Computed values

barium iridium germanide BaIr2Ge2 [Fddd, orthorhombic]; r²SCAN; unscreened Drude plasma frequency ħω_p: 2.41 eV; minimum unscreened ħω_p over polarizations: 1.91 eV; lowest bulk plasmon energy: 12.81 eV; solar absorptance αs (opaque): 55 %; T_lum (film thickness 10 nm): 36 %; energy width ΔE of the hyperbolic window: 0.00 eV
Ba-Sr-Al compound BaSr2Al5 [P6_3/mmc, hexagonal]; r²SCAN; unscreened Drude plasma frequency ħω_p: 2.92 eV; minimum unscreened ħω_p over polarizations: 2.53 eV; lowest bulk plasmon energy: 11.13 eV; plasmonic quality factor −ε1/ε2 at 633 nm: 0.10; solar absorptance αs (opaque): 44 %; T_lum (film thickness 10 nm): 25 %
Mn-Ru-Ga compound Mn3Ru4Ga [Pmmm, orthorhombic]; r²SCAN; unscreened Drude plasma frequency ħω_p: 3.96 eV; minimum unscreened ħω_p over polarizations: 3.23 eV; lowest bulk plasmon energy: 18.91 eV; solar absorptance αs (opaque): 38 %; T_lum (film thickness 10 nm): 16 %; energy width ΔE of the hyperbolic window: 0.00 eV
Mg3Ag6Ga2 [C2/m]; r²SCAN; unscreened Drude plasma frequency ħω_p: 5.68 eV; minimum unscreened ħω_p over polarizations: 5.51 eV; lowest bulk plasmon energy: 9.36 eV; plasmonic quality factor −ε1/ε2 at 633 nm: 0.77; solar absorptance αs (opaque): 25 %; T_lum (film thickness 10 nm): 19 %
lanthanum silver antimonide La4Ag5Sb7 [I-42m, tetragonal]; r2SCAN+rVV10; unscreened Drude plasma frequency ħω_p: 3.38 eV; minimum unscreened ħω_p over polarizations: 0.61 eV; lowest bulk plasmon energy: 13.00 eV; solar absorptance αs (opaque): 51 %; T_lum (film thickness 10 nm): 29 %; energy width ΔE of the hyperbolic window: 0.34 eV
scandium niobium carbide Sc2NbC2 [R-3m, rhombohedral]; r²SCAN; unscreened Drude plasma frequency ħω_p: 3.75 eV; minimum unscreened ħω_p over polarizations: 2.05 eV; lowest bulk plasmon energy: 16.03 eV; solar absorptance αs (opaque): 51 %; T_lum (film thickness 10 nm): 39 %; energy width ΔE of the hyperbolic window: 0.00 eV
spinel copper thiochromite; r²SCAN; unscreened Drude plasma frequency ħω_p: 1.71 eV; solar absorptance αs (opaque): 67 %; T_lum (film thickness 10 nm): 44 %; average interband ε₂ between 800 and 2500 nm: 7.4
Hf3CAs [Cmcm, orthorhombic]; r²SCAN; unscreened Drude plasma frequency ħω_p: 3.35 eV; minimum unscreened ħω_p over polarizations: 2.79 eV; lowest bulk plasmon energy: 19.93 eV; solar absorptance αs (opaque): 48 %; T_lum (film thickness 10 nm): 27 %; energy width ΔE of the hyperbolic window: 0.00 eV
Sr-Pd-Cu-Ga compound SrPdCuGa [R3m, rhombohedral]; r²SCAN; unscreened Drude plasma frequency ħω_p: 6.11 eV; minimum unscreened ħω_p over polarizations: 2.99 eV; lowest bulk plasmon energy: 11.34 eV; plasmonic quality factor −ε1/ε2 at 633 nm: 1.6; solar absorptance αs (opaque): 32 %; T_lum (film thickness 10 nm): 58 %
SrPd4Sn4 [I4/m]; r²SCAN; unscreened Drude plasma frequency ħω_p: 2.41 eV; minimum unscreened ħω_p over polarizations: 2.02 eV; lowest bulk plasmon energy: 10.59 eV; plasmonic quality factor −ε1/ε2 at 633 nm: 0.08; solar absorptance αs (opaque): 44 %; T_lum (film thickness 10 nm): 18 %
Au-Zn-Al compound Au3Zn2Al2 [C2/m, monoclinic]; r²SCAN; unscreened Drude plasma frequency ħω_p: 7.21 eV; minimum unscreened ħω_p over polarizations: 6.56 eV; lowest bulk plasmon energy: 12.69 eV; plasmonic quality factor −ε1/ε2 at 633 nm: 0.58; solar absorptance αs (opaque): 28 %; T_lum (film thickness 10 nm): 22 %
Zr-Pd-Ag compound Zr2Pd3Ag [P4mm, tetragonal]; r²SCAN; unscreened Drude plasma frequency ħω_p: 4.10 eV; minimum unscreened ħω_p over polarizations: 3.51 eV; lowest bulk plasmon energy: 10.98 eV; solar absorptance αs (opaque): 52 %; T_lum (film thickness 10 nm): 29 %; energy width ΔE of the hyperbolic window: 0.00 eV
Sr-Rh-Ga compound SrRhGa3 [I4mm, tetragonal]; r²SCAN; unscreened Drude plasma frequency ħω_p: 5.38 eV; minimum unscreened ħω_p over polarizations: 4.53 eV; lowest bulk plasmon energy: 12.92 eV; plasmonic quality factor −ε1/ε2 at 633 nm: 1.2; solar absorptance αs (opaque): 30 %; T_lum (film thickness 10 nm): 35 %
Ti-Fe-Pt compound Ti5Fe4Pt [P4/mmm, tetragonal]; r²SCAN; unscreened Drude plasma frequency ħω_p: 4.62 eV; minimum unscreened ħω_p over polarizations: 3.82 eV; lowest bulk plasmon energy: 14.60 eV; solar absorptance αs (opaque): 42 %; T_lum (film thickness 10 nm): 27 %; energy width ΔE of the hyperbolic window: 0.00 eV
titanium sulfide Ti3S [I-4, tetragonal]; r²SCAN; unscreened Drude plasma frequency ħω_p: 1.67 eV; minimum unscreened ħω_p over polarizations: 1.45 eV; lowest bulk plasmon energy: 20.21 eV; plasmonic quality factor −ε1/ε2 at 633 nm: 0.02; solar absorptance αs (opaque): 41 %; T_lum (film thickness 10 nm): 20 %
La-Pt-Al compound LaPtAl6 [P4/mmm, tetragonal]; r²SCAN; unscreened Drude plasma frequency ħω_p: 4.23 eV; minimum unscreened ħω_p over polarizations: 3.71 eV; lowest bulk plasmon energy: 14.80 eV; solar absorptance αs (opaque): 41 %; T_lum (film thickness 10 nm): 20 %; energy width ΔE of the hyperbolic window: 0.00 eV